Simulation summary

GGA-PBEsol predicts that W2Co2CSe (No. 31) has a near-Fermi-level density of states (DOS, window half-width ≈ 0.4 eV) of 0.687 states/eV per atom.